Calculated properties

Calculations on MgZnO2 (P3m1) with rigid-ion Morse (force field) yield an E − E(Amm2) of 94.40 meV/atom.